A slab cut parallel to the (100) plane of ScPd5Ag2 (film thickness ca. 8 Å, Miller indices {110} in the underlying tetragonal lattice, Au substitution at the outermost Ag positions) was studied in GGA-PBEsol, where its theoretical band-gap energy equals 0.00 eV.
Within HSE, TiCrN (space group P4/nmm) is found to have a density of electronic states g(E) within roughly 0.2 eV on either side of the Fermi level of 0.436 states/eV per atom.
A (100) film of IrSn4 (about 13 Å thick, with Ga for the outermost Sn) was studied in optB86b-vdW (remark: doubtful), where its density of electronic states g(E) within roughly 0.2 eV on either side of the Fermi level equals 0.548 states/eV per atom.
The (100) surface of LaCo2P2 (space group P4/nmm) (4.0 Å film) was studied in HSE (remark: doubtful), where its work function equals 3.02 eV.
Mg2PbSe2Te (space group Cmc2_1, No. 36) was studied in r²SCAN, where its ΔH_f equals -1.05 eV per atom.
Si substituting for As in CuAsSe (space group Pnma) (1 in 8) was studied in r2SCAN+SOC (remark: doubtful: it includes the strain energy of another functional's geometry), where its ΔE_sub equals -0.13 eV.
a (010)-oriented AgCu3Au4Sn4 surface (space group C2/m, No. 12) (13.1 Å thick film) was studied in r²SCAN, where its specific surface energy equals 0.78 J/m^2.
Within r2SCAN+SOC, Pd2AuZn (space group P4/mmm, No. 123) is found to have a density of electronic states g(E) within roughly 0.4 eV on either side of the Fermi level of 0.269 states/eV per atom.
An arsenic-on-tellurium substitution (site 3 of 4) in MgCd4SeTe4 (space group Cm, No. 8) (site fraction 1/12) was studied in MACE-MPA-0 (machine-learned potential), where its ΔE_sub equals 0.96 eV.
PdNiSb (space group F-43m) was studied in r²SCAN, where its mean atomic volume equals 17.1 Å3/atom.
A neutral O vacancy (next to 2 Ga) in Ba2GaNbO6 (space group P4/mmm) (30-atom cell, from the pure elements) was studied in r²SCAN, where its ΔE_f equals 4.71 eV.
CoCrFeO4 (space group Imma) was studied in HISS (remark: not the ground state), where its largest local spin magnetic moment μ_spin equals 4.106 μ_B.
Within BEEF-vdW, a (110)-oriented Zr2CrZn surface (space group P4/mmm, No. 123) (11.5 Å thick film) is found to have a magnetization M of 0.38 μ_B/atom.
NbWCr2 (space group P4/mmm, No. 123) was studied in HSE03, where its density of electronic states g(E) within roughly 0.4 eV on either side of the Fermi level equals 0.557 states/eV per atom.
a (0001)-oriented Co2Ni3Cu surface (space group P-3m1, No. 164) (18.2 Å thick film) was studied in SOGGA, where its density of electronic states g(E) within roughly 0.2 eV on either side of the Fermi level equals 1.264 states/eV per atom, its spin polarisation in the vicinity of the Fermi level equals -69.56 % and its largest local spin magnetic moment μ_spin equals 1.714 μ_B.
Fe5CoNi4 (space group P4/mmm, No. 123) was studied in GGA-PBEsol, where its ΔH_f equals -0.03 eV per atom.